Simulation summary

According to DFT-r2SCAN, FeNi9Sn2 (P4/mmm) has an orbital-resolved DOS at EF for Fe 3d (eV⁻¹ per Fe atom) of 0.11, an orbital-resolved DOS at EF for Ni 3d (eV⁻¹ per Ni atom) of 0.48, an orbital-resolved DOS at EF for Sn 5s (eV⁻¹ per Sn atom) of 0.033 and an orbital-resolved DOS at EF for Sn 5p (eV⁻¹ per Sn atom) of 0.15.

According to r2SCAN+rVV10, KAgBiCl5 (C2/c) has an electron density-of-states effective mass of 4.6 mₑ, a CB effective density of states at 300 K of 2.4e+20 cm⁻³, an energy of the next conduction band above the lowest one of 0.29 eV, an effective hole mass of 3.9 mₑ, a hole density-of-states effective mass of 6.2 mₑ and an effective valence band density of states (300 K) of 3.9e+20 cm⁻³.